First-principles data

| crystal | symmetry | system | method | remark | result | measured |
|---|---|---|---|---|---|---|
| Al4Mo3Ti5N4 | #156 | - | HSE | - | density of states N(E) averaged over approximately EF ± 0.4 eV 0.395 states/eV per atom | - |
| wolframite-type TaScO4 | #13 | (110) face, 7.3 Å film | HSE03 | doubtful: it includes the strain energy of another functional's geometry | surface energy 1.43 J m⁻² | - |
| ordered HgS0.125Te0.875 | #42 | Al on the Hg site (site 2 of 4), 1 in 16 | HSE | doubtful | ΔE_sub -0.52 eV | - |
| FeB | Cmcm | - | HISS | - | theoretical electronic band gap 0.00 eV | FeB (Pnma): band gap = 0 eV (a metal, no gap) |
| Mn5Li7O12 | #10 | Ru on the Mn site (site 1 of 3), 1 in 10 | LDA | doubtful: it includes the strain energy of another functional's geometry | ΔE_sub 2.22 eV | - |
| CoSb2-type IrN2 | - | Sb on the Ir site, 1 in 16 | mBEEF | doubtful: it includes the strain energy of another functional's geometry | ΔE_sub 1.44 eV | - |
| Zr5Te4 | #87 | (001) face, 3.8 Å film | r²SCAN+SOC | doubtful: the gap is so narrow that the bands may be crossed or inverted | theoretical lowest direct band-gap energy E_dir 0.127 eV | - |
| Zr2InAl | I-4m2 | (100) surface, 10.4 Å film | r²SCAN | - | density of states N(E) averaged over approximately EF ± 0.2 eV 0.786 states/eV per atom | - |